First-principles data

CsRbSn2Bi2 (space group Cm); HSE06 (remark: doubtful: it includes the strain energy of another functional's geometry); mixing energy relative to CsSnBi and RbSnBi in the P63mc structure 1.301 meV/atom